DFT results

## antiperovskite Sc3CSn
DFT-r2SCAN results
N(E) within ~0.4 eV of E_F: 0.449 states/eV per atom
Voigt–Reuss–Hill shear modulus: 87.63 GPa
modulus of elasticity (Hill average): 206.7 GPa
C11: 235.2 GPa
C12: 43.49 GPa
C44: 82.53 GPa

## Ta5Zr in P2/m
mBEEF results
N(E) within ~0.4 eV of E_F: 1.379 states/eV per atom

## Fe9ZnCd2 in Cmmm
DFT-HSE06 results
N(E) within ~0.4 eV of E_F: 0.415 states/eV per atom
spin polarization P close to the Fermi level: -49.40 %
largest local spin magnetic moment μ_spin: 3.062 Bohr magnetons

## La3Y3Bi3TeSe2 in Cm
DFT-HSE06 results
N(E) within ~0.4 eV of E_F: 0.382 states/eV per atom
mixing enthalpy with respect to R3m LaYBiTe and R3m LaYBiSe: 7.548 meV/atom

## Hf2TiV6Mn3 in Immm
DFT-PBEsol results
N(E) within ~0.4 eV of E_F: 1.033 states/eV per atom
Voigt–Reuss–Hill shear modulus: 54.17 GPa
modulus of elasticity (Hill average): 148.2 GPa
highest Gamma-point phonon wavenumber of the calculated cell: 294.6 cm^-1
mixing enthalpy with respect to Immm TiV2Mn and Immm HfV2Mn: 4.036 meV/atom
Poisson's ratio (Hill): 0.368

## ZrW3O8 in P1
DFT-PBEsol results
N(E) within ~0.4 eV of E_F: 0.406 states/eV per atom

## LaCoPtAs2 in I-4m2
DFT-HSE06 results
N(E) within ~0.4 eV of E_F: 0.320 states/eV per atom
spin polarization P close to the Fermi level: -1.42 %
largest local spin magnetic moment μ_spin: 1.909 Bohr magnetons

## Ca8SnGeP2 in I4/mmm, at 1 GPa
r2SCAN+SOC results
N(E) within ~0.4 eV of E_F: 0.356 states/eV per atom